According to DFT-HSE06, Tl2TiB2O6 (R-3m) has a computed smallest direct gap of 3.88 eV, a computed Eg^SOC of 3.75 eV and a computed direct gap Eg,dir with spin-orbit coupling included of 3.88 eV.
At the DFT-HSE06 level, SnRb2O2 (P2_12_12_1) shows a computed smallest direct gap of 3.02 eV, a computed Eg^SOC of 3.02 eV and a computed direct gap Eg,dir with spin-orbit coupling included of 3.02 eV.
According to DFT-HSE06, SnZnAg2S4 (I-4) has a computed smallest direct gap of 1.64 eV, a computed Eg^SOC of 1.63 eV and a computed direct gap Eg,dir with spin-orbit coupling included of 1.63 eV.
At the DFT-HSE06 level, C36H30Ge2O2 (P-1) shows a computed smallest direct gap of 4.93 eV and a computed Eg^SOC of 4.93 eV.